Relaxed structures from a DFT study of these cases:
- an O vacancy with added F near the interface of amorphous La2O3 on amorphous SiO2
- an O vacancy near the interface of amorphous La2O3 on amorphous SiO2

They can include metastable forms and reference structures, such as a clean host or a free molecule. Learned potentials proposed many of the starting structures, and made any amorphous part.

A periodic cell (FLa36O123Si35, charge +1), relaxed in r2SCAN:
195
Lattice="11 0 0 0 11 0 0 0 26.0342" pbc="T T T"
O 4.542 5.787 0.015
La 4.896 10.461 0.017
Si 1.344 3.894 0.06
O 5.729 8.105 0.259
O 0.921 8.201 0.322
La 1.328 0.859 0.449
O 7.403 10.842 0.558
La 8.697 2.984 0.742
O 9.963 0.447 0.798
O 2.723 3.357 0.811
O 0.104 3.307 0.924
La 10.309 6.445 0.86
O 3.013 10.436 1.062
La 2.785 7.049 1.356
O 6.065 3.274 1.536
O 8.752 5.004 2.149
La 7.241 8.999 2.425
O 5.383 10.583 2.413
O 0.869 6.107 2.569
O 9.521 8.371 2.594
O 8.586 2.046 2.837
La 6.447 5.317 2.784
O 1.296 0.923 2.935
O 4.088 5.76 2.93
La 10.039 0.049 3.267
La 2.728 3.853 3.262
La 6.34 1.547 3.415
O 2.653 8.304 3.376
La 3.154 10.607 3.434
O 6.386 7.51 4.009
O 4.029 2.24 4.121
La 9.677 3.928 4.134
La 0.204 7.611 4.195
O 7.89 10.322 4.337
O 6.951 4.01 4.545
O 1.022 3.687 4.82
La 3.996 7.183 4.943
O 10.132 1.696 5.025
O 0.282 9.886 4.971
O 3.587 4.984 5.649
O 10.04 5.777 5.604
La 1.284 1.53 5.681
O 6.217 1.347 5.8
O 3.046 10.65 5.911
La 7.4 8.551 6.03
O 1.8 7.397 6.118
La 5.3 3.471 6.167
La 8.434 1.003 6.404
La 1.42 5.137 6.722
O 5.252 8.188 6.845
La 1.322 9.492 7.063
O 8.699 3.06 7.596
O 7.373 10.316 7.632
La 4.86 10.662 7.574
O 1.567 2.783 7.656
La 8.78 5.572 7.718
O 10.553 0.251 7.797
O 8.801 7.892 7.769
O 6.242 4.985 8.014
O 4.998 2.067 8.317
O 10.88 5.144 8.56
O 2.774 10.244 8.642
La 4.884 6.777 8.909
O 2.87 5.492 8.954
La 10.588 2.626 9.065
La 9.254 9.787 9.138
La 7.013 2.974 9.287
La 3.153 3 9.393
O 5.051 9.073 9.824
O 8.828 1.384 10.07
O 8.467 4.657 10.12
La 0.976 6.003 10.391
O 0.022 8.45 10.448
O 1.067 3.631 10.706
La 2.903 10.009 10.842
O 2.654 1.298 10.968
O 5.958 6.564 11.144
F 3.022 7.381 11.213
O 8.465 9.81 11.386
O 6.499 2.465 11.6
O 4.125 3.842 11.579
La 6.344 8.845 11.666
La 8.004 5.34 12.149
La 8.471 1.129 12.252
O 4.886 10.602 12.383
Si 5.344 3.192 12.453
La 1.918 2.644 12.607
La 10.263 8.736 12.612
O 10.59 6.23 12.656
La 4.27 6.066 12.836
O 10.985 1.405 12.976
O 1.574 9.669 13.005
O 1.927 5.121 13.126
O 8.835 3.362 13.233
O 5.952 4.458 13.259
O 8.142 7.619 13.323
O 4.582 2.1 13.426
Si 4.748 0.491 13.705
Si 0.549 5.622 13.817
O 5.65 7.708 13.888
O 9.484 10.644 14.006
Si 10.589 0.737 14.416
O 3.349 0.157 14.451
Si 2.059 10.158 14.455
O 6.116 0.333 14.6
O 10.81 4.415 14.633
Si 7.113 7.746 14.584
Si 9.471 3.462 14.707
O 0.926 6.807 14.912
O 0.878 0.052 15.163
O 9.943 2.002 15.266
O 2.52 8.85 15.313
O 3.515 6.311 15.404
O 7.334 9.132 15.404
O 8.321 4.094 15.681
O 7.425 6.56 15.65
Si 2.22 7.33 15.732
Si 6.702 10.522 15.895
O 5.662 4.743 16.182
Si 7.262 5.124 16.353
Si 4.246 5.39 16.599
O 7.814 0.395 16.684
O 5.444 10.264 16.88
O 3.127 4.276 16.954
O 2.087 7.312 17.345
O 0.968 2.881 17.723
O 4.484 6.403 17.838
O 7.621 5.169 17.945
Si 8.283 1.153 18.03
O 9.892 1.331 18.116
O 7.568 2.601 18.162
Si 2.378 3.523 18.18
Si 3.336 7.422 18.393
Si 5.183 9.884 18.424
O 3.912 8.906 18.497
O 3.398 2.368 18.649
Si 10.756 2.546 18.754
O 9.764 3.826 18.917
Si 8.143 3.946 18.875
O 6.526 9.167 19.027
O 4.831 0.223 19.264
O 7.846 0.363 19.36
O 1.957 4.545 19.374
Si 3.76 1.294 19.799
O 2.872 6.939 19.836
Si 7.595 9.918 19.998
O 0.381 2.171 20.21
O 9.04 9.213 20.231
O 2.427 0.514 20.28
O 7.6 4.071 20.393
Si 2.508 5.531 20.528
O 4.394 2.151 21.026
Si 1.098 1.002 21.085
O 3.845 4.812 21.077
O 0.331 8.211 21.196
O 0.029 10.807 21.179
Si 10.249 9.407 21.317
O 6.809 10.11 21.392
O 1.488 5.932 21.732
Si 4.388 3.528 21.87
Si 7.441 3.824 21.975
Si 1.335 7.484 22.244
O 2.862 8.09 22.245
O 5.869 3.858 22.386
O 1.628 1.545 22.518
O 8.012 2.372 22.459
O 8.138 5.015 22.798
O 9.539 9.387 22.759
Si 6.299 10.082 22.889
O 4.746 9.688 23.119
O 3.482 3.343 23.206
Si 3.866 8.358 23.462
O 6.381 0.549 23.568
O 0.814 7.768 23.748
Si 2.442 2.187 23.767
O 4.906 7.182 23.827
O 7.163 9.024 23.753
Si 7.563 1.651 23.852
Si 8.745 8.697 23.955
O 8.982 7.121 24.062
Si 8.302 5.655 24.272
O 8.807 0.854 24.541
O 1.334 2.963 24.69
O 0.959 10.344 24.73
O 3.362 1.324 24.783
O 3.031 8.655 24.836
O 6.993 2.705 24.906
Si 1.324 8.826 24.935
O 6.857 5.917 25.008
O 9.222 4.861 25.287
Si 5.53 6.827 25.311
O 9.181 9.313 25.384
La 4.871 3.513 25.669
O 1.357 5.472 25.907
Si 8.838 10.844 25.86

A periodic cell (FLa36O123Si35, charge +2, net moment 1 μB), relaxed in r2SCAN:
195
Lattice="11 0 0 0 11 0 0 0 26.0342" pbc="T T T"
La 4.909 10.435 0.01
Si 1.38 3.881 0.108
O 4.607 5.777 0.061
O 5.805 8.094 0.266
O 0.964 8.174 0.366
La 1.378 0.84 0.477
O 7.448 10.876 0.621
La 8.756 2.979 0.673
O 10.023 0.424 0.797
La 10.334 6.433 0.832
O 2.758 3.362 0.871
O 0.135 3.315 0.983
O 3.049 10.437 1.099
La 2.804 6.958 1.38
O 6.066 3.225 1.543
O 8.749 5.024 2.106
La 7.262 8.938 2.375
O 5.421 10.522 2.397
O 0.857 6.015 2.597
O 9.545 8.387 2.619
O 8.689 2.058 2.764
La 6.486 5.246 2.812
O 1.395 0.924 3.032
O 4.099 5.665 2.971
La 10.076 0.011 3.264
La 6.478 1.478 3.272
La 2.804 3.745 3.331
O 2.674 8.246 3.39
La 3.217 10.551 3.48
La 9.813 3.919 4.022
O 6.405 7.475 4.008
La 0.216 7.569 4.194
O 4.228 2.146 4.26
O 7.901 10.409 4.277
O 7.026 3.872 4.55
O 1.1 3.602 4.839
O 10.096 1.695 5.012
La 4.015 7.142 4.957
O 0.234 9.835 5.014
O 5.893 1.138 5.641
O 10.102 5.717 5.581
O 3.636 4.911 5.665
La 1.208 1.432 5.79
O 2.952 10.592 5.941
La 7.382 8.641 5.993
O 1.826 7.35 6.125
La 5.367 3.506 6.199
La 8.413 1.102 6.38
La 1.432 5.09 6.734
O 5.238 8.229 6.83
La 1.254 9.388 7.095
O 8.614 3.091 7.594
O 7.345 10.419 7.568
La 4.767 10.615 7.607
O 10.434 0.35 7.694
O 1.523 2.772 7.711
La 8.783 5.612 7.679
O 8.801 7.957 7.692
O 6.255 5.042 7.995
O 5.032 2.105 8.268
O 10.87 5.177 8.548
O 2.669 10.233 8.654
O 2.865 5.483 8.948
La 4.872 6.793 8.929
La 10.541 2.701 9.108
La 9.21 9.857 9.117
La 6.993 3.025 9.338
La 3.146 2.991 9.403
O 5.016 9.105 9.797
O 8.808 1.409 10.076
O 8.489 4.679 10.119
La 0.986 6.016 10.396
O 0.019 8.529 10.401
O 1.062 3.659 10.706
La 2.843 10.016 10.866
O 2.634 1.309 10.969
O 5.95 6.585 11.129
F 3.026 7.384 11.198
O 8.427 9.827 11.352
O 6.477 2.45 11.618
O 4.119 3.846 11.575
La 6.312 8.868 11.671
La 8.005 5.37 12.162
La 8.449 1.141 12.27
O 4.848 10.609 12.391
Si 5.328 3.196 12.464
La 1.909 2.662 12.625
O 10.591 6.262 12.649
La 10.243 8.762 12.585
La 4.262 6.076 12.857
O 10.989 1.407 12.972
O 1.551 9.662 13.015
O 1.922 5.147 13.108
O 8.827 3.377 13.217
O 5.947 4.469 13.25
O 8.129 7.643 13.309
O 4.556 2.111 13.437
Si 4.721 0.498 13.717
Si 0.547 5.642 13.813
O 5.645 7.716 13.882
O 9.47 10.652 13.981
Si 10.578 0.739 14.41
O 3.315 0.17 14.453
Si 2.038 10.155 14.468
O 6.09 0.337 14.607
O 10.812 4.414 14.601
Si 7.108 7.761 14.582
Si 9.465 3.473 14.694
O 0.922 6.806 14.925
O 0.85 0.042 15.17
O 9.926 2.008 15.248
O 2.513 8.85 15.317
O 3.511 6.313 15.413
O 7.326 9.147 15.396
O 7.429 6.57 15.638
O 8.322 4.112 15.666
Si 2.216 7.332 15.748
Si 6.692 10.532 15.904
O 5.663 4.759 16.179
Si 7.263 5.136 16.352
Si 4.247 5.395 16.612
O 7.816 0.404 16.675
O 5.449 10.268 16.902
O 3.133 4.277 16.967
O 2.087 7.318 17.359
O 0.972 2.892 17.737
O 4.483 6.407 17.85
O 7.626 5.172 17.942
Si 8.29 1.156 18.025
O 9.899 1.338 18.113
O 7.571 2.602 18.154
Si 2.385 3.524 18.194
Si 3.336 7.426 18.41
Si 5.187 9.885 18.447
O 3.915 8.909 18.513
O 3.403 2.364 18.659
Si 10.758 2.55 18.765
O 9.761 3.826 18.932
Si 8.141 3.945 18.874
O 6.529 9.165 19.053
O 4.838 0.224 19.288
O 7.859 0.358 19.353
O 1.974 4.541 19.396
Si 3.767 1.298 19.815
O 2.871 6.943 19.853
Si 7.604 9.924 20.011
O 0.383 2.174 20.223
O 2.436 0.523 20.309
O 9.044 9.216 20.267
O 7.582 4.056 20.39
Si 2.513 5.534 20.547
O 4.4 2.162 21.041
Si 1.103 1.011 21.101
O 3.85 4.827 21.112
O 0.339 8.216 21.24
O 0.038 10.814 21.2
Si 10.26 9.416 21.343
O 6.819 10.139 21.406
O 1.489 5.929 21.753
Si 4.394 3.534 21.888
Si 7.443 3.812 21.973
Si 1.343 7.476 22.275
O 2.876 8.071 22.28
O 5.877 3.858 22.413
O 1.624 1.553 22.545
O 8.009 2.356 22.461
O 8.163 5 22.786
O 9.563 9.41 22.796
Si 6.311 10.072 22.899
O 4.762 9.668 23.146
O 3.494 3.339 23.234
Si 3.89 8.332 23.486
O 6.394 0.528 23.61
Si 2.453 2.18 23.788
O 0.838 7.753 23.79
O 7.176 9.005 23.752
Si 7.572 1.641 23.857
O 4.931 7.158 23.855
Si 8.758 8.695 23.966
O 9.009 7.119 24.062
Si 8.338 5.646 24.252
O 8.821 0.862 24.569
O 1.361 2.943 24.747
O 3.38 1.317 24.805
O 1 10.323 24.782
O 7.009 2.706 24.907
O 3.069 8.631 24.874
O 6.9 5.892 25.009
Si 1.363 8.803 24.974
O 9.28 4.856 25.255
Si 5.584 6.811 25.326
O 9.167 9.302 25.412
La 4.892 3.506 25.648
O 1.393 5.455 25.924
Si 8.867 10.844 25.883

A periodic cell (FLa36O123Si35, charge +3), relaxed in r2SCAN:
195
Lattice="11 0 0 0 11 0 0 0 26.0342" pbc="T T T"
La 1.377 0.874 0.349
O 4.719 5.821 0.257
O 0.944 8.213 0.327
O 5.818 8.174 0.277
O 7.465 10.884 0.587
La 8.79 3.002 0.74
O 2.795 3.379 0.683
O 10.022 0.466 0.808
La 10.333 6.466 0.831
O 0.21 3.368 0.926
O 3.058 10.46 1.007
La 2.803 7.125 1.34
O 6.037 3.258 1.492
O 8.754 4.979 2.172
La 7.321 9.04 2.408
O 5.409 10.678 2.413
O 0.944 6.125 2.518
O 9.546 8.295 2.508
La 6.337 5.36 2.629
O 1.383 1.03 2.9
O 8.619 2.066 2.884
La 2.374 3.973 3.05
O 3.991 5.671 3.163
La 10.167 0.12 3.266
La 6.433 1.633 3.3
O 2.713 8.368 3.314
La 3.181 10.605 3.336
O 6.374 7.521 3.915
La 0.141 7.576 4.195
La 9.451 4.067 4.262
O 6.862 4.002 4.402
O 8.043 10.263 4.368
O 3.584 2.644 4.559
O 0.92 4.099 4.904
La 4.087 7.319 4.935
O 10.296 1.795 4.985
O 0.267 9.818 4.967
O 9.405 6.19 5.529
La 1.518 1.779 5.556
O 6.285 1.365 5.672
O 3.099 10.716 5.843
La 7.654 8.371 5.958
La 5.287 3.567 6.089
O 1.728 7.442 6.051
La 8.612 0.951 6.303
O 3.976 5.537 6.477
O 5.463 8.267 6.755
La 1.634 5.242 6.896
La 1.451 9.551 7.001
La 5.143 10.851 7.134
O 1.715 2.821 7.647
O 8.819 3.016 7.556
O 7.471 10.4 7.577
O 10.676 0.205 7.854
La 8.802 5.607 7.85
O 6.368 4.873 8.035
O 8.698 7.888 8.05
O 5.061 2.053 8.2
O 10.967 5.188 8.564
La 4.833 6.582 8.554
O 3.333 10.011 8.707
O 2.993 8.571 8.889
La 10.696 2.534 9.003
La 7.108 2.876 9.222
O 2.902 5.371 9.168
La 9.255 9.853 9.231
La 3.237 2.883 9.423
O 8.933 1.338 10.088
O 8.468 4.615 10.182
La 1.026 5.842 10.511
O 0.106 8.93 10.646
O 1.049 3.575 10.723
O 2.406 1.182 10.838
La 2.317 9.859 10.921
O 5.682 6.853 11.068
O 6.497 2.376 11.533
O 8.342 9.803 11.486
O 4.089 3.738 11.595
F 2.726 7.421 11.607
La 6.315 8.816 11.947
La 8.06 5.281 12.202
La 8.527 1.145 12.282
O 4.646 10.454 12.333
Si 5.36 3.109 12.411
La 1.917 2.554 12.612
O 10.536 6.211 12.68
La 4.211 6.005 12.826
La 10.181 8.755 12.781
O 10.995 1.391 13.089
O 1.84 5.024 13.142
O 5.973 4.411 13.157
O 1.422 9.694 13.166
O 8.847 3.353 13.286
O 4.619 1.994 13.373
O 8.06 7.594 13.365
Si 4.663 0.378 13.653
Si 0.5 5.605 13.854
O 5.621 7.626 13.979
O 9.461 10.658 14.089
O 6.056 0.106 14.489
O 3.271 0.188 14.464
Si 10.572 0.741 14.533
Si 2 10.172 14.587
O 10.722 4.477 14.735
Si 7.084 7.671 14.687
Si 9.436 3.461 14.789
O 0.913 6.844 14.871
O 0.834 0.057 15.323
O 9.925 2.015 15.344
O 3.467 6.288 15.387
O 2.524 8.857 15.379
O 7.338 9.062 15.475
O 8.232 4.013 15.728
O 7.449 6.487 15.707
Si 2.196 7.325 15.742
Si 6.659 10.463 15.887
O 5.603 4.726 16.157
Si 7.198 5.059 16.408
O 7.736 0.42 16.621
Si 4.191 5.373 16.598
O 5.412 10.219 16.88
O 3.074 4.263 16.951
O 2.044 7.275 17.348
O 0.927 2.877 17.718
O 4.447 6.394 17.823
Si 8.238 1.115 18.003
O 7.534 5.108 17.993
O 9.846 1.31 18.07
O 7.505 2.544 18.21
Si 2.346 3.491 18.181
Si 3.297 7.405 18.395
Si 5.157 9.846 18.434
O 3.868 8.892 18.494
O 3.376 2.328 18.61
Si 10.71 2.513 18.734
O 9.708 3.783 18.924
Si 8.088 3.89 18.913
O 6.485 9.102 19.045
O 4.833 0.2 19.259
O 7.849 0.26 19.302
O 1.964 4.49 19.407
Si 3.756 1.276 19.774
O 2.835 6.918 19.836
Si 7.588 9.843 19.99
O 0.344 2.121 20.179
O 2.428 0.494 20.263
O 9.028 9.134 20.252
O 7.558 4.04 20.431
Si 2.523 5.501 20.533
Si 1.083 0.963 21.045
O 4.396 2.154 20.991
O 3.903 4.83 21.049
O 0.03 10.755 21.143
O 0.362 8.166 21.206
Si 10.264 9.353 21.307
O 6.82 10.089 21.393
Si 4.397 3.525 21.838
O 1.523 5.886 21.761
Si 7.431 3.801 22.011
Si 1.368 7.443 22.252
O 2.909 8.029 22.28
O 1.606 1.522 22.48
O 8.024 2.355 22.482
O 5.859 3.811 22.452
O 8.124 5.006 22.826
O 9.588 9.354 22.771
Si 6.344 10.027 22.897
O 3.45 3.363 23.154
O 4.801 9.618 23.179
Si 3.897 8.3 23.507
O 6.439 0.486 23.611
Si 2.435 2.186 23.696
O 7.211 8.956 23.744
O 0.842 7.745 23.756
Si 7.605 1.617 23.869
O 4.896 7.103 23.942
Si 8.797 8.675 23.968
O 9.049 7.099 24.122
Si 8.344 5.642 24.288
O 8.874 0.853 24.549
O 1.317 2.957 24.629
O 3.368 1.331 24.714
O 0.976 10.329 24.711
O 7.035 2.661 24.941
O 3.05 8.637 24.867
Si 1.346 8.813 24.922
O 6.917 5.915 25.067
O 9.269 4.828 25.287
Si 5.612 6.848 25.4
O 9.207 9.316 25.399
La 4.922 3.557 25.548
O 1.431 5.504 25.846
Si 8.894 10.853 25.868
Si 1.398 3.923 25.992
La 4.964 10.512 26.002

A periodic cell (FLa36O123Si35, charge +3), relaxed in r2SCAN:
195
Lattice="11 0 0 0 11 0 0 0 26.0342" pbc="T T T"
O 4.732 5.824 0.276
O 0.946 8.2 0.334
O 5.825 8.181 0.27
La 1.38 0.862 0.382
O 7.458 10.905 0.585
La 8.781 3.001 0.75
O 2.804 3.357 0.71
O 10.015 0.474 0.818
La 10.355 6.438 0.827
O 0.217 3.373 0.938
O 3.056 10.451 1.057
La 2.819 7.147 1.365
O 6.063 3.23 1.504
O 8.757 4.969 2.191
La 7.323 9.018 2.368
O 5.412 10.658 2.414
O 0.966 6.125 2.523
O 9.554 8.288 2.537
La 6.339 5.321 2.663
O 1.385 0.99 2.948
O 8.635 2.063 2.894
La 2.359 3.975 3.067
O 3.986 5.665 3.165
La 10.152 0.108 3.281
La 6.464 1.573 3.337
O 2.73 8.389 3.352
La 3.213 10.618 3.385
O 6.39 7.505 3.882
La 0.116 7.524 4.205
La 9.438 4.039 4.29
O 8.018 10.318 4.307
O 6.849 3.942 4.437
O 3.547 2.642 4.586
O 0.888 4.11 4.912
La 4.112 7.3 4.944
O 10.279 1.77 5.006
O 0.173 9.757 5.042
O 9.384 6.201 5.514
La 1.494 1.785 5.6
O 6.213 1.292 5.714
La 7.695 8.388 5.911
O 3.038 10.728 5.986
La 5.253 3.504 6.113
O 1.728 7.455 6.087
La 8.551 0.978 6.313
O 3.981 5.529 6.476
O 5.524 8.25 6.7
La 1.644 5.25 6.904
La 1.354 9.543 6.977
La 5.124 10.726 7.329
O 8.793 3.051 7.525
O 7.488 10.383 7.577
O 1.714 2.862 7.665
O 10.694 0.262 7.836
La 8.791 5.627 7.857
O 8.75 7.911 8.011
O 6.341 4.9 8.081
O 5.051 2.021 8.248
O 10.968 5.222 8.564
La 4.859 6.648 8.582
O 3.365 9.17 8.706
La 10.674 2.585 9.008
La 7.097 2.903 9.231
O 2.899 5.449 9.156
La 9.29 9.873 9.202
La 3.255 2.961 9.42
O 4.59 9.283 9.541
O 8.921 1.358 10.066
O 8.515 4.599 10.159
La 1.026 5.892 10.51
O 0.204 8.895 10.576
O 1.076 3.596 10.705
O 2.464 1.181 10.785
La 2.479 9.908 10.953
O 5.858 6.663 11.094
F 2.901 7.441 11.439
O 8.33 9.803 11.406
O 6.47 2.386 11.533
O 4.078 3.759 11.604
La 6.24 8.808 11.698
La 7.994 5.325 12.155
La 8.489 1.149 12.26
Si 5.34 3.113 12.424
O 4.661 10.454 12.396
La 1.915 2.587 12.59
O 10.552 6.259 12.668
La 10.183 8.775 12.701
La 4.242 6.013 12.837
O 0.012 1.395 13.046
O 1.856 5.074 13.098
O 1.475 9.688 13.13
O 8.83 3.361 13.229
O 5.957 4.397 13.193
O 8.051 7.634 13.269
O 4.574 2.003 13.369
Si 4.666 0.395 13.7
Si 0.511 5.624 13.83
O 5.603 7.713 13.865
O 9.459 10.663 14.022
O 3.271 0.191 14.504
O 6.062 0.209 14.539
Si 10.567 0.744 14.484
Si 7.065 7.731 14.577
Si 2.003 10.168 14.575
Si 9.434 3.469 14.724
O 10.753 4.445 14.658
O 0.922 6.819 14.893
O 0.812 0.042 15.281
O 9.902 2.014 15.288
O 3.492 6.302 15.392
O 2.506 8.854 15.38
O 7.334 9.096 15.407
O 7.392 6.52 15.599
O 8.259 4.067 15.672
Si 2.205 7.32 15.753
Si 6.673 10.484 15.886
O 5.62 4.731 16.155
Si 7.215 5.104 16.352
O 7.764 0.407 16.645
Si 4.212 5.378 16.6
O 3.089 4.271 16.944
O 5.429 10.212 16.877
O 2.065 7.273 17.36
O 0.951 2.871 17.715
O 4.467 6.389 17.833
O 7.579 5.149 17.937
Si 8.253 1.136 18.01
O 9.863 1.324 18.075
O 7.531 2.578 18.18
Si 2.361 3.506 18.178
Si 3.32 7.404 18.405
Si 5.174 9.853 18.433
O 3.892 8.889 18.503
O 3.399 2.358 18.628
Si 10.729 2.53 18.732
O 9.736 3.81 18.898
Si 8.116 3.93 18.873
O 6.51 9.129 19.047
O 4.837 0.209 19.249
O 7.851 0.309 19.326
O 1.958 4.515 19.39
Si 3.766 1.284 19.776
O 2.862 6.923 19.849
Si 7.597 9.882 19.999
O 0.354 2.144 20.186
O 2.43 0.509 20.255
O 9.038 9.174 20.262
O 7.593 4.072 20.401
Si 2.517 5.506 20.534
Si 1.094 0.984 21.049
O 4.408 2.14 21.008
O 3.874 4.807 21.066
O 0.369 8.193 21.211
O 0.037 10.782 21.164
Si 10.272 9.379 21.319
O 6.818 10.108 21.399
Si 4.409 3.517 21.847
O 1.514 5.902 21.756
Si 7.453 3.822 21.981
Si 1.37 7.457 22.254
O 2.911 8.041 22.29
O 5.88 3.837 22.414
O 1.631 1.533 22.484
O 8.031 2.37 22.466
O 8.145 5.017 22.816
O 9.597 9.364 22.784
Si 6.347 10.043 22.904
O 3.499 3.336 23.189
O 4.805 9.628 23.194
Si 3.899 8.309 23.517
O 6.445 0.503 23.613
Si 2.457 2.171 23.716
O 7.214 8.965 23.742
O 0.845 7.75 23.761
Si 7.611 1.64 23.858
O 4.888 7.105 23.951
Si 8.797 8.683 23.976
O 9.049 7.107 24.139
Si 8.347 5.644 24.284
O 8.876 0.875 24.551
O 1.34 2.949 24.645
O 3.369 1.3 24.74
O 0.972 10.33 24.738
O 7.043 2.689 24.926
O 3.051 8.65 24.878
Si 1.347 8.812 24.933
O 6.915 5.912 25.056
O 9.269 4.83 25.29
Si 5.616 6.848 25.404
O 9.198 9.33 25.408
La 4.936 3.557 25.576
O 1.459 5.493 25.86
Si 8.889 10.872 25.868
Si 1.417 3.912 26.008
La 4.949 10.519 26.013

A periodic cell (FLa36O123Si35, charge +2, net moment 1 μB), relaxed in r2SCAN:
195
Lattice="11 0 0 0 11 0 0 0 26.0342" pbc="T T T"
La 4.864 10.524 0.07
O 4.72 5.824 0.27
O 5.804 8.191 0.277
La 1.313 0.933 0.379
O 0.905 8.203 0.373
O 7.397 10.931 0.607
O 2.717 3.443 0.725
O 9.955 0.506 0.816
La 8.693 3.053 0.758
O 0.121 3.401 0.887
La 10.263 6.468 0.875
O 2.966 10.543 1.107
La 2.754 7.018 1.379
O 5.949 3.2 1.516
O 8.637 5.01 2.198
La 7.283 9.035 2.356
O 5.34 10.616 2.458
O 0.843 6.088 2.564
O 9.541 8.32 2.563
La 6.186 5.311 2.689
O 1.306 1.215 2.883
O 8.556 2.111 2.863
La 2.274 3.849 3.137
O 3.862 5.628 3.159
La 10.099 0.217 3.256
O 2.565 8.337 3.294
La 6.404 1.541 3.39
La 3.019 10.625 3.464
O 6.313 7.522 3.849
La 0.273 7.709 4.123
La 9.303 4.109 4.327
O 8.061 10.293 4.317
O 6.746 3.955 4.442
O 3.435 2.472 4.674
O 0.629 10.106 4.839
O 10.069 1.818 5.014
O 0.785 4.034 4.971
La 4.042 7.405 5.018
O 9.211 6.28 5.595
O 6.318 1.327 5.726
La 1.25 1.813 5.687
La 7.674 8.235 5.786
O 3.486 9.96 5.828
O 1.645 7.48 6.093
La 5.194 3.445 6.17
La 8.505 0.942 6.404
O 3.974 5.5 6.417
O 5.579 8.078 6.761
La 1.69 5.281 6.975
La 1.512 9.646 6.984
O 8.8 3.133 7.494
O 7.694 10.061 7.557
La 5.069 10.415 7.558
O 10.72 0.333 7.677
O 1.668 2.885 7.684
La 8.758 5.6 7.91
O 6.426 4.825 8.06
O 8.491 7.959 8.166
O 5.152 1.936 8.258
O 10.946 5.214 8.61
O 2.908 10.805 8.578
La 4.975 6.607 8.67
O 2.804 5.918 9.04
La 10.616 2.739 9.059
La 9.536 9.925 9.247
La 7.062 2.882 9.253
La 3.15 2.212 9.389
O 4.939 8.951 9.641
O 8.939 1.281 9.983
O 8.613 4.487 10.177
O 0.326 8.782 10.446
La 1.141 5.84 10.543
O 1.192 3.467 10.684
La 2.737 9.763 10.793
O 6.024 6.471 11.124
O 2.569 0.978 11.197
O 4.145 3.606 11.415
O 8.529 9.773 11.368
O 6.523 2.239 11.517
F 2.983 7.364 11.547
La 6.35 8.743 11.504
La 8.536 1.078 12.238
La 8.034 5.288 12.163
Si 5.358 3.011 12.324
O 4.86 10.395 12.345
La 1.972 2.551 12.675
O 10.621 6.215 12.667
La 10.305 8.726 12.661
La 4.362 5.948 12.849
O 10.985 1.389 12.997
O 5.981 4.279 13.124
O 1.928 5.04 13.114
O 1.557 9.607 13.054
O 8.832 3.299 13.237
O 4.604 1.947 13.33
O 8.179 7.601 13.27
Si 4.764 0.338 13.637
Si 0.566 5.573 13.829
O 5.695 7.641 13.816
O 9.53 10.592 14.017
O 3.387 0.074 14.448
Si 10.615 0.708 14.438
O 6.143 0.223 14.53
Si 7.147 7.712 14.531
Si 2.077 10.115 14.483
O 10.802 4.373 14.626
Si 9.47 3.411 14.712
O 0.95 6.75 14.92
O 0.92 0.056 15.178
O 9.946 1.959 15.283
O 3.541 6.293 15.397
O 2.507 8.819 15.365
O 7.362 9.069 15.395
O 7.466 6.496 15.567
O 8.318 4.036 15.681
Si 2.235 7.289 15.745
Si 6.721 10.467 15.865
O 5.665 4.734 16.14
Si 7.27 5.092 16.328
Si 4.258 5.375 16.601
O 7.811 0.371 16.657
O 3.134 4.266 16.949
O 5.469 10.215 16.859
O 2.099 7.247 17.357
O 0.962 2.894 17.707
O 4.503 6.378 17.847
O 7.611 5.146 17.922
Si 8.279 1.128 18.01
O 9.888 1.321 18.09
O 7.557 2.573 18.164
Si 2.369 3.532 18.178
Si 3.351 7.401 18.397
Si 5.187 9.866 18.407
O 3.913 8.892 18.471
O 3.384 2.377 18.658
Si 10.749 2.537 18.729
O 9.752 3.811 18.907
Si 8.132 3.927 18.862
O 6.512 9.15 19.054
O 4.83 0.221 19.221
O 7.862 0.328 19.343
O 1.95 4.564 19.367
Si 3.769 1.287 19.782
O 2.891 6.952 19.854
Si 7.578 9.91 20.021
O 0.387 2.159 20.18
O 2.442 0.503 20.278
O 9.01 9.192 20.305
O 7.595 4.073 20.385
Si 2.514 5.537 20.527
O 4.42 2.139 21.012
O 3.859 4.807 21.046
Si 1.1 0.992 21.054
O 0.331 8.207 21.247
O 0.031 10.799 21.161
Si 10.25 9.408 21.35
O 6.769 10.15 21.403
Si 4.404 3.526 21.836
O 1.512 5.933 21.752
Si 7.446 3.842 21.969
Si 1.345 7.478 22.282
O 2.875 8.083 22.311
O 5.872 3.868 22.389
O 1.618 1.545 22.494
O 8.012 2.392 22.468
O 8.14 5.042 22.795
O 9.582 9.431 22.817
Si 6.298 10.087 22.912
O 3.486 3.355 23.172
O 4.76 9.666 23.205
Si 3.857 8.352 23.544
O 6.389 0.552 23.607
Si 2.43 2.215 23.719
O 7.178 9.009 23.734
O 0.826 7.76 23.791
Si 7.562 1.675 23.86
O 4.839 7.139 23.963
Si 8.759 8.725 23.981
O 9.017 7.149 24.097
Si 8.321 5.684 24.263
O 8.812 0.891 24.557
O 1.311 3.016 24.62
O 3.328 1.36 24.767
O 0.921 10.337 24.769
O 6.997 2.736 24.915
O 3.018 8.686 24.912
O 6.886 5.956 25.014
Si 1.308 8.824 24.979
O 9.228 4.879 25.285
Si 5.588 6.866 25.402
O 9.131 9.352 25.431
La 4.867 3.539 25.601
O 1.36 5.545 25.849
Si 8.823 10.9 25.881
Si 1.335 3.965 25.999
